Computed values

transition-state theory on r²SCAN+rVV10 gives the reaction [C5H7O2]* + Hf(NMe2)4 → NMe2* + [C5H7O2]Hf(NMe2)3* (Hf(NMe2)4 = tetrakis(dimethylamido)hafnium) at a full inhibitor layer of acetylacetone (enol) (bound by Hacac → C5H7O2* + ½ H2; 3.3 per nm²), less one molecule per cell, on clean Mo(110) (A = 1.54 nm², P = 10 Pa) (remark: not checked against measurements; the product can fall back, so it assumes a further step that takes 1 s; the reference layer relaxed to a lower form; with estimated vibrations) a log10(r_net / s⁻¹) per site at 150 °C, competing reactions neglected of -15.1, a log10(r_net / s⁻¹) per site at 250 °C, competing reactions neglected of -15.9 and a log10(r_net / s⁻¹) per site at 350 °C, competing reactions neglected of -16.4.

r²SCAN+rVV10 gives isobutane adsorbed on α-cristobalite SiO2(101) with 4.9 single silanols per nm² (undissociated, 0.61 molecules/nm²) a net Bader charge of the adsorbate of 0.01 e and an adsorption-induced vacuum level shift of -0.02 eV.